Calculated properties

| formula | symmetry | system | experiment | theory | result |
|---|---|---|---|---|---|
| ScV2N2 | Immm | - | - | DFT-HSE06 | electronic density of states near the Fermi level (within about 0.2 eV) 0.322 states/eV per atom |
| Ag4Al | I4/m | - | - | PET-OMAD-S (machine-learned potential) | modulus of rigidity (Hill average) 21.20 GPa; Hill-averaged Young's modulus 59.79 GPa; elastic constant C11 155.5 GPa; elastic constant C12 69.84 GPa; elastic constant C13 106.3 GPa; elastic constant C33 123.2 GPa |
| ScAl2In3Se6 | Cm | - | - | MACE-MPA-0 (machine-learned potential) | average volume per atom 24.8 Å³/atom |
| 4H-SiC | - | (11-20) biaxial strain, ε = -1.5% | unstrained SiC (4H, P63mc): band gap = 3.3 eV | DD-r2SCANH | calculated energy band gap 3.34 eV |